{"formula": "Sr2AlVO6", "sg": "Fm-3m", "xc": "r2SCAN", "remark": "without LO-TO splitting", "highest zone-center phonon [cm⁻¹]": 813}